Computed values

Sc(NO3)3·5H2O in P-1 | r2SCAN+rVV10 | mean net atomic charge of Sc from Bader analysis 2.19 e | mean net atomic charge of N from Bader analysis 0.90 e | mean net atomic charge of H from Bader analysis 0.65 e | mean net atomic charge of O from Bader analysis -0.81 e